Computed values

compound & space group & theory & max. abs. magnetic moment per Mn atom (within atomic spheres) [μB] & max. abs. magnetic moment per Ru atom (within atomic spheres) [μB] & max. abs. magnetic moment per Cu atom (within atomic spheres) [μB] \\
\hline
CuMnO$_6$Ru & P-31c & DFT-HSE06 & 2.56 & 1.47 & 1.03 \\